First-principles data

crystal & symmetry & case & method & remark & result \\
\hline
Ni3HgAlGa & Pmmm, orthorhombic & 1 + 1 superlattice & r2SCAN meta-GGA & - & density of states within about 0.4 eV of the Fermi level 0.457 states/eV per atom \\
NpGa2 & P6/mmm & - & DFT (PBEsol) & - & density of states within about 0.4 eV of the Fermi level 1.598 states/eV per atom; spin polarisation near the Fermi level 44.51 %; largest spin moment on one atom 3.210 μB \\
Pt3PdCoNiGe6 & Pm, monoclinic & - & r2SCAN meta-GGA & - & density of states within about 0.4 eV of the Fermi level 0.205 states/eV per atom \\
La2Ni2SnSiN2 & P4mm, tetragonal & 1 + 1 superlattice & DFT (PBEsol) & - & density of states within about 0.4 eV of the Fermi level 0.420 states/eV per atom; highest zone-centre vibration of the computed cell 727.5 cm⁻¹ \\
HfNbS2Te2 & P3m1, trigonal & - & rMGGAC & - & density of states within about 0.4 eV of the Fermi level 0.452 states/eV per atom \\
Cu6InSn & P-6m2, hexagonal & 1 + 1 superlattice & SCAN+rVV10 & - & density of states within about 0.4 eV of the Fermi level 0.285 states/eV per atom \\
CoB & Pnma & - & DFT (PBEsol) & doubtful: the average over energy may be far from the value at the Fermi level itself, and can even change the other way & density of states within about 0.4 eV of the Fermi level 0.380 states/eV per atom \\
Mo2NiPt & P2/m, monoclinic & 4 + 4 superlattice & r2SCAN meta-GGA & - & density of states within about 0.4 eV of the Fermi level 0.713 states/eV per atom \\
SrMgCu2 & P4/mmm, tetragonal & - & r2SCAN meta-GGA & - & density of states within about 0.4 eV of the Fermi level 0.430 states/eV per atom \\
Ru6Co4CuNi & P3m1 & 1 + 1 superlattice & DFT-LDA & - & density of states within about 0.4 eV of the Fermi level 1.013 states/eV per atom; spin polarisation near the Fermi level -21.29 %; largest spin moment on one atom 1.613 μB \\
Hf4Fe3Ir & P4/mmm & - & PBEsol+SOC & - & density of states within about 0.4 eV of the Fermi level 0.631 states/eV per atom; largest spin moment on one atom 0.560 μB; largest orbital moment on one atom, in size 0.016 μB \\
Co2Zn2SnGe & Cm, monoclinic & 2 + 2 superlattice & rMS-RPBEl & - & density of states within about 0.4 eV of the Fermi level 0.578 states/eV per atom \\